* otherwise chlorine-covered, 2×1-reconstructed (001) surface of silicon, reaction SiH3Cl(g) → SiH2Cl* + H* (dissociative adsorption) at the two atoms of one dimer (bare Si and bare Si), 2.36 nm² cell: transition-state theory on rev-vdW-DF2//r2SCAN+rVV10 (remark: r2SCAN+rVV10 missed its lab check on barriers) log10 of the rate constant of crossing the barrier in s⁻¹ (from the adsorbed state, 800 °C) 11.7, log10 of the rate constant of crossing the barrier in s⁻¹ (from the adsorbed state, 1000 °C) 11.9